DFT results

AsPTe3 [Cm, no. 8]; PET-MAD-S 1.6+D3(BJ) (machine-learned potential); average volume per atom 28.1 Å3/atom
Sr2CP2ClBr [Cm]; DD-r2SCANH; calculated lowest direct band-gap energy E_dir 3.015 eV